PBEsol predicts that WTiC (P-3m1, no. 164) has a formation energy from the elements of -0.49 eV/atom.

PBEsol predicts that RbMgSbI₆ (P312, no. 149) (4 GPa) (remark: without LO-TO splitting) has a maximum zone-center phonon frequency (no LO-TO splitting) of 257 cm-1.